Simulation summary

Task: estimate the HSE06 on r2SCAN geometries result for an O atom (bonded to 3 In and 1 Zn; 2.66 Å from the defect) at an O vacancy (charge +2; the missing O was bonded to 3 In; nearest metals In at 2.2 Å, In at 2.4 Å, In at 2.7 Å, Zn at 2.9 Å and In at 3.4 Å) in a-In-Zn-O (cation ratio In:Zn = 5:1) (remark: such values missed their lab check; a learned potential made the glass).
Answer: ¹⁷O C_Q -0.80 MHz

Q: What does r2SCAN+rVV10 give for ClF₃ adsorbed on hydroxylated monoclinic HfO₂(001) with 7.6 × 10¹⁴ bridging OH per cm² (molecular adsorption, coverage 0.95 nm⁻²) (remark: partly dissociated, with a bond stretched by over 18%; at best metastable, as a reacted form is lower in r2SCAN+rVV10)?
A: The shortest bond from adsorbate F to surface Hf is 2.13 Å, the shortest bond from adsorbate Cl to surface O is 1.99 Å and the largest Δr(Cl–F) upon adsorption is 0.414 Å.

Q: What does TASK give for a near-interface Si vacancy in SiO₂/Si₀.₇₅Ge₀.₂₅(001) with the Si₀.₇₅Ge₀.₂₅ strained to match Si (at a depth of 3.5 Å in the Si₀.₇₅Ge₀.₂₅ from interface 1) (remark: one site in one model; one charge is only metastable; a nearby site is lower; a lower state of another sort isn't counted; includes a wider rearrangement of the stack; the same calculation in HSE06 missed its lab check)?
A: The trap energy ET − EV for the +1/0 transition, with respect to the Si₀.₇₅Ge₀.₂₅ valence band is -0.53 eV.

Q: What does PBEsol ΔSCF on r2SCAN+rVV10 geometries give for a surface O atom (bonded to H, and to Si of the adsorbate; accepting an H bond from O; 0.4 Å above the adsorbate-free surface's top heavy atom) beside reacted Si2H6 (split into H3OSi (with OH from the slab, on Ge) and H4Si (with no bond to the surface)) on OH- and H-passivated Ge(100)-2×1 (one of each per dimer, OH lining one side of the row and H the other) (0.78 nm⁻² coverage) (remark: its lab check passed, but had no case like this; other products may be lower)?
A: The binding energy Eb of the oxygen 1s level with respect to the vacuum level of the surface without adsorbates (calibrated to one measured line) is 537.28 eV.